First-principles data

With DFT (r2SCAN), we obtain for Mn2 Ni3 P1 (space group R$\bar{3}$m) a manganese 3d occupation number per atom of 5.5, a manganese 3d band centre (filled states only, Fermi level at zero) of -3.16 eV, a nickel 3d occupation number per atom of 8.9, a nickel 3d band centre (filled states only, Fermi level at zero) of -2.27 eV, a phosphorus 3p occupation number per atom of 3.9 and a phosphorus 3p band centre (filled states only, Fermi level at zero) of -5.80 eV.

Calculations on Ti3Fe2In (space group P4/mmm) with DFT (r2SCAN) yield a Curie–Weiss temperature of 1210 K.